Crystal  Symmetry  Case  Theory  Formation energy from the elements [eV atom⁻¹]
K2ThAs2  P-3m1  -  DFT-PBE  -0.75
MgCdSn  F-43m  -  r2SCANh  -0.11
Li3CoH6  R-3  non-spin-polarized  DFT-r2SCAN  -0.37
K2Ga3Te4  C2/m  -  DFT-r2SCAN  -0.75